DFT results

Within LC-ωPBE + transition-state theory with a kT/h prefactor, Si dangling bond with mixed Ge/O/Si backbonding near the interface of a HfO2/SiO2 stack on Si0.5Ge0.5(001) pseudomorphic to Si (0.4 Å into the Si0.5Ge0.5 from interface 4, the lower (001) face of Si0.5Ge0.5 against SiO2, total charge 0, reaction: among the atoms of Si• + HF, a step that breaks Hf-F and forms Si-F) (remark: one path at one site in one model; a more direct path may be much lower; the products have a lower arrangement; not checked against measurements) is found to have a reverse rate per second, log10, at T = 125 °C of 0.0 and a reverse rate per second, log10, at T = 400 °C of 5.5.